Simulation summary

Within DFT (r2SCAN), potassium silver thallium iodide (K2AgTlI4) [P2/m, No. 10] is found to have a mean Ag-site bond distance (CN = 6) of 3.218 Å.
Within DFT (r2SCAN), silver thallium indium iodide (Ag2TlInI4) [P2/m, No. 10] is found to have a mean Ag-site bond distance (CN = 6) of 3.091 Å.
silver potassium rubidium fluoride (AgK2Rb2F5) [C2/m, No. 12] was studied in DFT (r2SCAN), where its mean Ag-site bond distance (CN = 6) equals 2.550 Å.